1. Fe$_{3}$MnV$_{4}$ in #123: r²SCAN states at the Fermi level per eV per atom of its element (V 3d) 0.56, states at the Fermi level per eV per atom of its element (Mn 3d) 0.28, states at the Fermi level per eV per atom of its element (Fe 3d) 0.34
2. Rh$_{4}$CoFe in #123: r²SCAN volume 13.2 Å³/atom
3. PtRb$_{2}$BrCl$_{3}$ in #38: r2SCAN+rVV10 hole mass (along a) 3.0 m_e, hole mass (along b) 42 m_e
4. Bi$_{2}$Ni$_{3}$Se$_{2}$ in #166: r²SCAN reflectance (450 nm) 57 %, reflectance (550 nm) 59 %, reflectance (633 nm) 57 %, reflectance (650 nm) 57 %
5. Y2SnI2 in R-3m: r2SCAN+rVV10 shifted to the HSE06 gap refractive index at long wavelengths 3.53, electronic permittivity 12.4, refractive index at 589 nm 2.27, birefringence at long wavelengths 0.943, birefringence at 589 nm 1.859, onset of direct absorption at 1 per μm 0.89 eV
6. Pd2HfSb in P4/mmm: r²SCAN unscreened plasma energy of free electrons 4.98 eV, least unscreened plasma energy over polarisations 2.79 eV, lowest plasmon 14.97 eV, sunlight absorbed by an opaque piece 44 %, daylight through a 10 nm film 21 %, width of hyperbolic range 0.15 eV
7. AuCa$_{2}$P$_{2}$ in #12: r²SCAN elastic constant (C44) 41.6 GPa, elastic constant (C55) 49.7 GPa, elastic constant (C66) 10.0 GPa, elastic constant (C15) -22.8 GPa, elastic constant (C25) -14.4 GPa, elastic constant (C35) -3.9 GPa
8. Al$_{2}$CuPt$_{2}$CoTi$_{2}$ in #115: r²SCAN states at the Fermi level per eV per atom of its element (Ti 3d) 0.45, states at the Fermi level per eV per atom of its element (Co 3d) 0.13, states at the Fermi level per eV per atom of its element (Pt 5d) 0.15, states at the Fermi level per eV per atom of its element (Cu 3d) 0.099, states at the Fermi level per eV per atom of its element (Al 3p) 0.12
9. YTeF in #129: r²SCAN electrons per atom (filled shells, Y 4d) 1.6, band centre from the valence band top (filled shells, Y 4d) -3.49 eV, electrons per atom (filled shells, Te 5s) 1.7, band centre from the valence band top (filled shells, Te 5s) -10.17 eV, electrons per atom (filled shells, Te 5p) 4.6, band centre from the valence band top (filled shells, Te 5p) -1.63 eV
10. PtMo$_{2}$C in #164: r²SCAN plasma frequency 6.04 eV, rms Fermi velocity 5.03 ×10⁵ m/s, resistivity times mean free path 7.30 ×10⁻¹⁶ Ω m², lowest plasma frequency 4.40 eV, highest plasma frequency 6.71 eV, resistivity times mean free path along best axis 6.13 ×10⁻¹⁶ Ω m²
11. palmierite-type Ba3Nb2O8 in R-3m: r²SCAN electron effective mass 0.55 m_e
12. Ir$_{5}$NbTi$_{2}$ in #55: r²SCAN mean Bader basin volume (Ti) 8.7 Å³, mean Bader basin volume (Nb) 12.0 Å³, mean Bader basin volume (Ir) 18.1 Å³
13. GaZn$_{14}$Ag in #38: r²SCAN colour CIELAB (L*) 92, colour CIELAB (a*) -1, colour CIELAB (b*) -2, colour CIELAB (C*) 2
14. SnHf$_{3}$ in #194: r²SCAN mean Bader basin volume (Hf) 19.5 Å³, mean Bader basin volume (Sn) 27.4 Å³
15. CdLiK$_{2}$Br$_{5}$ in #36: r2SCAN+rVV10 formation energy -1.62 eV/atom
16. FeP$_{2}$O$_{6}$ in #15: HSE06 calculated band gap 3.97 eV